Simulation summary

Formula	System	Theory	Remark	Oxygen-17 quadrupolar coupling C_Q [MHz]
amorphous InGaZnO4 (cooled at 270 K/ps)	O atom (bonded to 1 In, 1 Ga and 1 Zn; 2.57 Å from the defect) at an O vacancy holding one H (charge -1; as H on metal; the missing O was bonded to 2 In and 2 Zn; nearest metals Zn at 1.7 Å, Zn at 1.9 Å, In at 2.7 Å, In at 2.7 Å and Ga at 3.2 Å)	HSE06 on r2SCAN geometries	such values missed their lab check; a learned potential made the glass; metals trap two of the electrons, and in HSE06 such forms are almost never as stable as charge +1; includes a lasting rearrangement of the glass	-3.42
amorphous In-Ga-Zn oxide (In:Ga:Zn = 2:3:1)	O atom (bonded to 1 In and 2 Ga at 1.81 to 2.09 Å), defect-free, quenched sample 2	HSE06 on r2SCAN geometries	such values missed their lab check; a learned potential made the glass	6.61